C5H4NO3PSn [P2_1/c] by r2SCAN+rVV10 -> computed Eg (direct) 3.08 eV, computed band gap with SOC 3.07 eV
AuCuCs2I6 [I4/mmm] by r2SCAN+rVV10 shifted to the HSE06 gap -> computed absorption onset energy minus bandgap 0.03 eV, photon energy hν at the 10 per micron onset of direct absorption 1.11 eV, direct absorption coefficient at 589 nm 36 per μm, ideal solar cell efficiency for a 0.5 μm thick absorber with direct absorption only 31.0 %
Ga3SrBa [Cmcm] by r2SCAN meta-GGA -> formation energy -0.5 eV per atom
SnAuAg6 [Pmm2] by r2SCAN meta-GGA -> Im ε_inter at ħω = 3 eV 5.0, Im ε_inter at ħω = 5 eV 4.0